## PdTl$_{2}$F$_{6}$(10$\bar{1}$0) slab (P$\bar{3}$m1, trigonal), 10.2 Å film
HSE06 results
EA: 4.2 eV

## famatinite-type In$_{0.25}$Ga$_{0.75}$P, neutral In vacancy, 32-atom cell
DD-RSH-CAM results
remark: doubtful: the moment doesn't fit the electron count, so bands are partly filled on this k-mesh
calculated largest E$_{g}$ near the Fermi energy: 1.180 eV
calculated HOMO-LUMO gap: 0.000 eV
net spin magnetisation per cell: 0.750 μ_B
largest single-site spin moment (m$_{max}$): 0.089 μ_B

## Co$_{4}$Pt$_{5}$Ni (P4/mmm, tetragonal)
r2SCAN results
lattice constant a: 2.683 angstrom
c: 18.46 angstrom
mass per unit volume: 15.87 g/cm^3
average nearest-neighbor distance ⟨d$_{NN}$⟩: 2.643 angstrom
shortest nearest-neighbor distance: 2.630 angstrom

## CaAu$_{5}$ (P6/mmm, hexagonal), Ni atom occupying an Au lattice site (8-fold site), 1 in 30
HSE06 results
remark: doubtful: it includes the strain energy of another functional's geometry
substitution energy: 0.2 eV